Calculated properties

formula & space group & case & theory & remark & result \\
\hline
hexagonal AlN & No. 186 & cleavage along a (10-10) plane decorated with H interstitials, WZ phase, H coverage of the plane 6.47 nm⁻² = 1 per 1×1 surface cell, cell charge q = 0, interlayer distance at the cut 1.79 Å, both surfaces Al–N terminated & DFT (r2SCAN) & - & energy per unit area to pull the two half-crystals rigidly apart by 0.25 Å 0.507 J m-2; energy per unit area to pull the two half-crystals rigidly apart by 0.45 Å 1.237 J m-2; energy per unit area to pull the two half-crystals rigidly apart by 0.65 Å 1.979 J m-2; energy per unit area to pull the two half-crystals rigidly apart by 0.9 Å 2.781 J m-2; energy per unit area to pull the two half-crystals rigidly apart by 1.4 Å 3.846 J m-2; energy per unit area to pull the two half-crystals rigidly apart by 2.2 Å 4.528 J m-2 \\
amorphous SiO2 with 4.1×10¹⁴ OH/cm² & - & MoOF4 adsorbed on a full inhibitor layer of bis(dimethylamino)dimethylsilane (bound by SiMe2(NMe2)2 + H* → SiC4H12N* + C2H7N; 2.1 per nm²), at a gas pressure of 10 Pa, in a 1.45 nm² simulation cell & transition-state theory on r²SCAN+rVV10 & not checked against measurements; one patch of a glass that a learned potential made; the slab has a lower form; with estimated vibrations & log₁₀ of the equilibrium fractional surface coverage of the undissociated molecule at 400 °C, reactions excluded -5.8 \\
hexagonal WC & No. 187 & free-standing wire, 0.87 nm across and running along [0001],, 16-atom W8C8 repeat unit & PBEsol on rescaled r²SCAN geometries & - & max. site magnetic moment 0.10 Bohr magnetons; minimum local magnetic moment (negative if antiparallel to the largest) -0.05 Bohr magnetons; sum of local magnetic moments per 16-atom cell 0.05 Bohr magnetons \\
tmm adsorbed on Mo/N-terminated β-Mo2N(001) & - & tmm: trimethylenemethane & rev-vdW-DF2 & this method missed its lab check; the program warned about an electronic state & formation energy referenced to gas-phase CH4 and H2 1.84 eV \\
amorphous Ga-Zn oxide (Ga:Zn = 1:5) & - & Zn atom (bonded to 4 O; 3.44 Å from the defect) at interstitial H (charge +1; as a hydroxyl; nearest metals Zn at 2.4 Å, Zn at 2.6 Å, Zn at 2.6 Å, Zn at 3.0 Å and Ga at 3.0 Å) & LAK on r²SCAN geometries & such values missed their lab check; a learned potential made the glass & ⁶⁷Zn quadrupole coupling C_Q (eQV_zz/h) 26.0 MHz \\
L12 TiIr3 & Pm-3m & r2SCAN structure & LAK & - & ρ₀ × λ, isotropic constant electron mean free path 8.42 ×10⁻¹⁶ Ω m² \\
cubic Ta & No. 229 & [1-10] step on the (110) surface, unreconstructed, monatomic step, from vicinal (5 5 -2), terrace width 8.2 Å & RPBE on rescaled PBEsol geometries & such dipoles came out smaller than the few measured ones & electric dipole moment of one repeat length of step (positive for work function change ΔΦ < 0) 0.592 D \\
4H-SiC & P63mc & O on C's site, on the quasi-cubic site of C, net spin 1 μB at charge +1 and 0 μB at charge 0, in a metastable form at charge +1 & HISS & such values missed their lab check & reorganization energy in charge state +1, from the optimized geometry of charge state 0 1.66 eV; Huang–Rhys factor in charge state +1, starting from the geometry of charge state 0 42; effective vibrational energy ħΩ of the charge +1 state along the +1/0 configuration coordinate 39 meV; reorganization energy in charge state 0, from the optimized geometry of charge state +1 0.60 eV; Huang–Rhys factor in charge state 0, starting from the geometry of charge state +1 15; effective vibrational energy ħΩ of the charge 0 state along the +1/0 configuration coordinate 36 meV \\